First-principles data

[HSE06] β-Mg2Si, Se at the Si position (Se_Si), 1 in 16: calculated widest gap near the Fermi level = 0.328 eV, calculated gap between filled and empty levels = 0.000 eV [observed: undoped Mg2Si (antifluorite, Fm-3m): band gap = 0.77 eV (0 K, indirect)]